Calculated properties

Q: What does r²SCAN give for Hg₃Al₂Se₆ [C2]?
A: The magnetic moment per atom is 0.00 μ_B/atom.